Simulation summary

Crystal	System	Functional	Remark	Nuclear quadrupole coupling constant C_Q of ¹⁷O [MHz]
low-density a-InGaZnO4 model with ρ = 4.75 g·cm⁻³	O atom (bonded to 2 In and 1 Ga; to 2 In, 1 Ga and 1 Zn without the defect; 3.18 Å from the defect) at an O vacancy holding two H (charge 0; as two H on metals; the missing O was bonded to 1 In and 3 Zn; nearest metals Zn at 1.9 Å, In at 2.0 Å, Zn at 2.1 Å, Zn at 2.9 Å and Zn at 3.1 Å)	HSE06 on r²SCAN geometries	such values missed their lab check; a learned potential made the glass	5.15